First-principles data

Formula; Space group; System; Theory; Result
tetragonal Ru-Rh-Co-Al compound RuRh2CoAl4; P4mm; (001) in-plane biaxial strain of -1.5%; r2SCAN; atomic volume 13 A^3/atom
TlAlSSe; R3m; -; PBEsol; "density 6.534 g cm⁻³; average distance from each atom to its closest neighbor 2.668 angstrom; a-axis length 3.653 angstrom; lattice parameter c 22.58 angstrom; average nearest-neighbor distance at the 6-coordinate Al site 2.507 angstrom"